First-principles data

HSE06 hybrid DFT gives O on the F site in SnFBr in No. 11 (1 in every 12 substituted) a calculated largest Eg near the Fermi energy of 2.839 eV and a calculated E_gap (HOMO-LUMO) of 0.000 eV.
GGA-PBEsol predicts that Hg2Zn3S2Te3(010) in No. 44 (6.4 Å thin film) has a calculated VBM–CBM gap of 0.46 eV.
HSE06 hybrid DFT gives Zr2Ta3WC6 in No. 164 an average DOS within approximately ±0.4 eV of the Fermi level of 0.242 states/eV per atom.
HISS gives a 2D sheet of HfSn3S5Se3 in No. 6 (layer count 1) an effective mass of electrons of 0.30 m0.